Calculated properties

According to r2SCAN ΔSCF on r2SCAN+rVV10 geometries, a surface Co atom (bonded to H and 9 Co; level with the adsorbate-free surface's top heavy atom; one of 2 alike) beside the adsorbed product of the step H2O → OH* + H* (H2O dissociates at a bond to H) on clean Co(0001) (coverage 1.19 per nm²) (remark: the product may have lower forms; about the mean of a spin-split line) has an EB(Co 2p3/2) − EB(substrate Co 2p3/2) of -0.08 eV, an initial-state contribution to the Co 2p3/2 core-level shift relative to the substrate peak of -0.11 eV and a Co 2p3/2 final-state shift vs. the substrate line of 0.03 eV.